We ran PET-MAD on a (001) slab of thorium iron silicide (ThFe2Si2) (I4/mmm) and found that its E_TS for NH3 dissociation (relaxed and evaluated with an ML potential) is -0.24 eV, its MLIP molecular adsorption energy of NH3 (MLIP-relaxed structures) is -1.10 eV and its co-adsorption energy of neighbouring NH3 fragments from a machine-learning interatomic potential at its own optimised geometries is -1.56 eV.